Crystal; System; Method; Remark; Quadrupole coupling C_Q of ¹⁷O [MHz]
a-InGaZnO₄ obtained at a quenching rate of 270 K ps⁻¹; "O atom (bonded to 1 In, 1 Ga and 2 Zn; 3.42 Å from the defect) at interstitial H (charge +1; as a hydroxyl; nearest metals Zn at 2.6 Å, Zn at 2.6 Å, Zn at 2.7 Å, In at 2.9 Å and Ga at 3.1 Å)"; LAK on r2SCAN geometries; "such values missed their lab check; a learned potential made the glass"; -3.22